First-principles data

Task: estimate the LC-ωPBE-D3(BJ)/SMD//B3LYP-D4 result for the breaking of the Zr-O bond in a cluster model of ZrO2, Zr(OH)2F-OZr(OH)3, on reaction with HF2⁻ in the aqueous phase (3 additional explicit waters, etchant concentration 1 mol L⁻¹, via initial coordination of the entering ligand to the metal, not the lowest route located) (remark: this method missed its lab check; the metal has fewer neighbors than in many solids, so may react far more easily than its film; the metal may hold too few waters; ωB97M-V's barriers on metals are below measured ones; forms with a further bridge, which can be much lower, were left out).
Answer: overall free-energy barrier ΔG‡ (25 °C, largest climb from the reactants or any earlier minimum) 59.6 kJ mol⁻¹

Q: What does ωB97M-V//ωB97X-D3(BJ) give for the gas-phase ligand-exchange reaction MoBr4 + SiH2Cl2 → MoHBr3 + SiHBrCl2 (remark: not checked against measurements)?
A: The enthalpy change from reactants to products at 298 K is 22.0 kJ mol⁻¹, the reaction free energy ΔG at 100 °C and 1 bar is 12.5 kJ mol⁻¹, the reaction free energy ΔG at 200 °C and 1 bar is 9.2 kJ mol⁻¹, the reaction free energy ΔG at 300 °C and 1 bar is 5.7 kJ mol⁻¹ and the reaction free energy ΔG at 400 °C and 1 bar is 2.1 kJ mol⁻¹.

Q: What does rev-vdW-DF2 give for substitutional In at the Si site 5.1 Å below the Si/Ti-terminated Ti5Si3(0001) surface (remark: run without spin, though it may be magnetic)?
A: The In height above the topmost atoms of the clean surface is -5.07 Å, the deviation of the indium atom from the regular lattice position is 0.06 Å, the distance from the indium atom to its nearest titanium neighbor is 2.66 Å, the distance from the indium atom to its nearest silicon neighbor is 2.97 Å, the q_Bader(In) is -1.24 e and the Δr_max (host atoms) is 0.20 Å.

Task: estimate the r²SCAN+rVV10 result for the band of the Ga-O stretch of OH bonded to Ga (the higher in wavenumber of 2 such; one mode per cell) at the reacting site before the step O-H* + HfCl4 → O-HfCl3* + HCl on a-InGaZnO4 surface at a coverage of 6.9 OH/nm² (cell area 1.2 nm²) (remark: one small patch, and a learned potential made the glass).
Answer: mean length of the bonds involved in the stretch 1.789 Å and longitudinal Cartesian force constant between the bonded atoms 19.8 eV/Å²

Q: What does RPBE give for a single Ni adatom on Cu(111) under 1.5% of biaxial compression (remark: not checked against measurements; functionals disagree on its spin)?
A: The surface migration energy by the hopping mechanism, easiest direction is 0.035 eV.

Task: estimate the DFT (r2SCAN) result for AlAs (F-43m) with Si on 3.12% of the As sites (6.8×10²⁰ cm⁻³) (periodic array of neutral dopants, at the undoped r2SCAN lattice) (remark: not checked against measurements).
Answer: Δ(E_VBM − EF) on switching on spin-orbit coupling for the pristine host in the rigid-band approximation (RBA) at the same p-type carrier density 0.077 eV

Task: estimate the DFT (r2SCAN) result for Pt on Ta's site in Aurivillius-phase SrBi2Ta2O9 (Cmc21) (remark: the spin is unsure).
Answer: local magnetic moment on the Pt atom in charge state +1, within its PAW sphere 0.61 μ_B and local magnetic moment on the Pt atom in charge state 0, within its PAW sphere 0.31 μ_B

Task: estimate the LAK on r²SCAN geometries result for an In atom (bonded to 5 O; 2.69 Å from the defect) at an O vacancy (charge +2; the missing O was bonded to 4 In; nearest metals In at 2.3 Å, In at 2.7 Å, In at 2.7 Å, In at 2.8 Å and In at 3.4 Å) in amorphous In-Zn oxide (In:Zn = 5:1) (remark: such values missed their lab check, which had only other elements; a learned potential made the glass).
Answer: ¹¹⁵In quadrupolar coupling constant C_Q 243 MHz

Task: estimate the RPBE//rev-vdW-DF2 result for Cu(hfac)(cod) adsorbed on Al-terminated θ-CuAl2(001) precovered with 1.6 CH3CH(CH2)CH3 per nm² (1.83 nm² cell, cod: 1,5-cyclooctadiene, hfac: hexafluoroacetylacetonate) (remark: the same calculation in rev-vdW-DF2 missed its lab check on clean surfaces; the surface itself rearranges; an adsorbed state may be short-lived; it may split as it lands; the layer has a lower arrangement that the search missed).
Answer: adsorption energy (negative values indicate binding) -0.29 eV

Q: What does rev-vdW-DF2 give for CH3C(O)2CHC(CH2)O* → CH3C(O)2CHC(CH)O* + H* on Ir(100) (remark: not checked against measurements)?
A: The reaction energy for separately adsorbed reactants and products is -0.01 eV.

Task: estimate the B3LYP-D4/C-PCM result for the first transition state in the aqueous cleavage of the Si-B bond of SiF3-BH3⁻ (a cluster model of boron-doped silicon) by HF (3 further explicit waters, etchant at 1 mol/L, associative path; at this point: Si-F forms and H transfer).
Answer: internuclear distance of the scissile Si–B bond to the leaving group 1.987 Å, magnitude of the imaginary wavenumber 150 cm^-1, interatomic distance r(Si-F) for the developing bond 2.078 Å and bond angle between the attacking and departing groups 93 deg

Q: What does DFT (r2SCAN) give for a Ga atom (bonded to 4 O; 3.81 Å from the defect) at interstitial H (charge -1; as a hydroxyl; nearest metals Zn at 2.4 Å, Zn at 2.4 Å, Zn at 2.5 Å, Zn at 2.6 Å and Ga at 2.7 Å) in amorphous Ga-Zn-O with Ga:Zn = 1:1 (remark: not checked against measurements; a learned potential made the glass; metals trap two of the electrons; includes a lasting rearrangement of the glass; without the cell's charged background, about 0.2 eV higher per unit of positive charge; with the core hole its sign may differ)?
A: The initial-state contribution to the Ga 1s binding energy shift from the average over Ga atoms in the defect-free film is 0.40 eV and the ΔEB(Ga 1s, initial state) with respect to the same site in the defect-free cell is 0.02 eV.